Computed values

At the SCAN level, anti-NiAs-type NbN (ε_biax = +1% in the (11-20) plane) shows a calculated band gap of 0.0 eV. Experiment gives unstrained NbN (δ, cubic, Fm-3m) a band gap of 0 eV (a metal, no gap). According to DFT-PBEsol, PbZn3S4 (P-43m) has a formation energy of -0.6 eV atom⁻¹. At the HSE12 level, MoPt4 (I4/m) shows an average volume per atom of 15 Å^3/atom. At the GFN1-xTB (tight binding) level, WHfMo2S8 (P-6m2) (remark: doubtful: it relaxed to a cell whose proportions differ from the given one's by over 8%) shows an average volume per atom of 18 Å^3/atom. At the HSE06+D3(BJ) level, Bi2Cl2I3Br (P1) shows an average electron effective mass of 0.55 m_0. According to DFT (r2SCAN), Ir2Si3 (P63/mmc) has a calculated band gap of 0.0 eV. At the SevenNet-0 (machine-learned potential) level, Y3PtGa3Si2 (P-62m) shows an isotropic shear modulus μ (Hill approximation) of 20.73 GPa, a polycrystalline Young's modulus (Hill) of 57.40 GPa, an elastic stiffness constant C11 of 94.79 GPa, an elastic stiffness constant C12 of 72.67 GPa, an elastic stiffness constant C13 of 69.58 GPa and an elastic stiffness constant C33 of 142.5 GPa. According to r²SCAN50, Sn2PtS4Se2 (C2/m) (ε_biax = -1% in the (100) plane) has a calculated band gap of 3.2 eV. According to HISS, Zr2GaSb3 (P-4m2) has a density of states N(E) averaged over approximately EF ± 0.2 eV of 0.264 states/eV per atom. At the MVS level, VCl2 (C2/m) shows a highest spin magnetic moment among all atomic sites of 2.662 μ_B. At the DFT-PBEsol level, In5AlAs3Bi3 (P3m1) (-3% axial strain along [11-20] at fixed cross-section) shows a lowest Γ-point phonon frequency excluding acoustic modes (imaginary reported as negative) of 16.01 cm-1. At the r²SCAN+SOC level, ordered Ba0.5Ca0.5Mo2O4 (Amm2) (ε_[001] = +3.6%, uniaxial) shows an average volume per atom of 12 Å^3/atom. According to optB86b-vdW, Sn2TaSe4Te2 (C2/m) (ε_biax = +1% in the (001) plane, all other strains zero) has a calculated band gap of 0.0 eV. According to hybrid DFT (HSE06), ZrHf2CuN (P4/mmm) (remark: without LO-TO splitting) has a highest-frequency Γ mode without LO–TO splitting of 625 cm-1. According to HISS, GaSnSe3 (P-31m) (+0.75% biaxial strain in the (0001) plane) has a calculated band gap of 0.7 eV. According to hybrid DFT (HSE06), KGa2F7 (Cmmm) (constrained to the KSc2F7 lattice) has a calculated direct band gap of 5.179 eV. At the DFT (LDA) level, ordered In0.5Al0.25Ga0.25As0.5Sb0.5 (Pm) (ε_biax = +3% in the (001) plane) shows a strain energy of 15.95 meV atom⁻¹ and a mean in-plane normal stress in the tension-positive convention of 3.115 GPa. According to HISS, CdHg4SSe4 (I-4m2) has a calculated band gap of 0.6 eV. At the DFT-PBEsol level, La3YSc4Sb4 (I4mm) ([001], [100] shear strain component = +3.6%) shows a density of states N(E) averaged over approximately EF ± 0.4 eV of 1.165 states/eV per atom, a strain energy of 3.208 meV atom⁻¹ and a shearing stress (τ) of 1.019 GPa. At the AM05 level, Nb2CuCS2 (P3m1) (at 7.5 GPa) shows a density of states N(E) averaged over approximately EF ± 0.2 eV of 0.275 states/eV per atom. At the rVV10 level, Sb2AsS2 (C2/m) shows a formation energy of -0.3 eV atom⁻¹. At the DFT (r2SCAN) level, InLaCuGa2 (I-4m2) shows a ρλ along the c-axis of 21.14 10⁻¹⁶ Ω m². According to DFT (LDA), CdPb2SeTe2 (I-4m2) has a formation energy of -0.2 eV atom⁻¹. According to DFT-PBEsol, Sc2MnCo2Sn (P-3m1) has a formation energy of -0.3 eV atom⁻¹. At the LAK level, BaCd2O3 (P-3m1) shows a formation energy of -1.8 eV atom⁻¹. According to DFT (LDA), Ti2V3Pd (R-3m) has a density of states N(E) averaged over approximately EF ± 0.2 eV of 0.855 states/eV per atom. At the DFT (LDA) level, ordered Cd0.75Zn0.25S0.5Te0.5 (R3m) shows a calculated band gap of 0.0 eV. According to DFT-PBEsol, ordered Sc0.5Al0.5BN2 (Pm) has a calculated direct band gap of 2.123 eV. According to DFT (r2SCAN), FrCs3CuBr3 (Amm2) has a D_calc of 3.847 g cm⁻³, a mean nearest-neighbor separation of 3.659 angstrom, an a of 5.190 angstrom, a cell length b of 14.76 angstrom, a unit cell dimension c of 10.43 angstrom and a mean separation ⟨d⟩ between francium and its 6 closest neighbors of 3.707 angstrom. According to DFT (r2SCAN), In3Al3As4Sb2 (Cm) has an a of 15.86 angstrom, a cell length b of 4.260 angstrom, a unit cell dimension c of 10.22 angstrom, a D_calc of 4.843 g cm⁻³, a mean nearest-neighbor separation of 2.555 angstrom and a β angle of the conventional unit cell of 105.8 deg. At the PET-OMat-S (machine-learned potential) level, zinc-blende CdSe (F-43m) (ε_[111] = -2.4%, uniaxial) shows a κl,avg (300 K) of 9.241 W/(m K), a κ_lat ⊥ c at 300 K of 9.428 W/(m K), a lattice thermal conductivity parallel to c (300 K) of 8.867 W/(m K) and a Tr(κL)/3 at 300 K with zero isotopic mass variance of 9.521 W/(m K). Measurements on CdSe (hexagonal, P63mc) find a thermal conductivity of 6.9 W/(m K) (single crystal, along c, undoped). Measurements on unstrained CdSe (hexagonal, point group 6mm, P63mc) find a thermal conductivity of 6.2 W/(m K) (single crystal, in the basal plane, 293 K). Measurements on unstrained CdSe (wurtzite, P63mc) find a thermal conductivity of 0.09 W/(cm K) (300 K). At the DFT-PBEsol level, Ni3FeAl4 (P4/mmm) shows an elastic stiffness constant C33 of 227.2 GPa, an elastic stiffness constant C44 of 131.2 GPa, a Poisson's ratio (Hill) of 0.289, a longitudinal sound velocity vl (polycrystalline) of 6.979 km/s, a polycrystalline transverse sound velocity of 3.804 km/s and a Debye temperature (elastic) of 557.3 K.